DFT results

r2SCAN+rVV10 run on C16H12N2O (P1) finished: hole mass (at 16° from c) = 23 m_e, hole mass (at 22° from b) = 29 m_e
r2SCAN run on SrAgP3O9 (P-1) finished: hole mass (at 7° from [01−1]) = 7.0 m_e, hole mass (at 10° from [011]) = 10 m_e, hole mass (at 5° from a) = 27 m_e
r2SCAN+U run on Rb3FeO3 (C2/m) finished: hole mass (along b) = 7.9 m_e, hole mass (at 12° from [101]) = 13 m_e, hole mass (at 7° from [10−1]) = 40 m_e
r2SCAN run on TiP4O12 (Pbcn) finished: hole mass (along c) = 44 m_e
r2SCAN+rVV10 run on C14H24Cu2O22 (P-1) finished: hole mass (along c) = 6.0 m_e, hole mass (at 6° from the normal to the bc plane) = 41 m_e
r2SCAN run on ScSeO4 (Pc) finished: hole mass (at 20° from the normal to the bc plane) = 3.2 m_e, hole mass (at 20° from c) = 6.6 m_e, hole mass (along b) = 16 m_e
r2SCAN+U run on Ag2MnF5 (C2/c) finished: hole mass (along c) = 4.9 m_e, hole mass (along b) = 13 m_e, hole mass (normal to the bc plane) = 36 m_e
r2SCAN+rVV10 run on BaAg2GeSe4 (I222) finished: hole mass (along a) = 0.32 m_e, hole mass (along b) = 0.32 m_e, hole mass (along c) = 0.61 m_e
r2SCAN run on AgVOF4 (P21/c) finished: hole mass (along b) = 4.4 m_e, hole mass (along a) = 4.6 m_e
r2SCAN+rVV10 run on C7H11KO9S (P-1) finished: hole mass (along b) = 5.8 m_e
r2SCAN run on SrPb(CN2)Cl2 (Cm) finished: hole mass (at 3° from a) = 0.51 m_e, hole mass (at 3° from the normal to the ab plane) = 4.4 m_e, hole mass (along b) = 6.4 m_e
r2SCAN+rVV10 run on ThSnI6 (P-31c) finished: hole mass (in the ab plane) = 0.49 m_e, hole mass (along c) = 0.43 m_e
r2SCAN+rVV10 run on C6H6CuN5 (Pmmn) finished: hole mass (along a) = 1.7 m_e, hole mass (along c) = 8.6 m_e, hole mass (along b) = 33 m_e
r2SCAN run on silicon(IV) oxide (P1) finished: hole mass (along c) = 3.9 m_e, hole mass (at 10° from a) = 22 m_e, hole mass (at 10° from the normal to the ac plane) = 28 m_e
r2SCAN run on KRaBiO4 (I4mm) finished: hole mass (in the ab plane) = 5.2 m_e, hole mass (along c) = 5.0 m_e
r2SCAN run on Bi2O3(SeO4) (P1) finished: hole mass (at 4° from a) = 3.4 m_e, hole mass (at 8° from [011]) = 8.1 m_e, hole mass (at 28° from [01−1]) = 8.8 m_e